Computed values

Calculations on NiZn2In (space group Cmcm, orthorhombic) with DFT-r2SCAN yield an electron occupation of the 3d subshell per nickel atom of 9.0, a centre of gravity of the occupied Ni 3d states with respect to the Fermi energy of -1.87 eV, an electron occupation of the 3d subshell per zinc atom of 10, a centre of gravity of the occupied Zn 3d states with respect to the Fermi energy of -7.48 eV, an electron occupation of the 5s subshell per indium atom of 1.5 and a centre of gravity of the occupied In 5s states with respect to the Fermi energy of -5.81 eV. With DFT-r2SCAN, we obtain for Nb7Ru6B8 (space group P6/m, hexagonal) an electron occupation of the 4d subshell per niobium atom of 4.1, a centre of gravity of the occupied Nb 4d states with respect to the Fermi energy of -3.60 eV, an electron occupation of the 4d subshell per ruthenium atom of 7.2, a centre of gravity of the occupied Ru 4d states with respect to the Fermi energy of -3.32 eV, an electron occupation of the 2p subshell per boron atom of 2.5 and a centre of gravity of the occupied B 2p states with respect to the Fermi energy of -4.83 eV.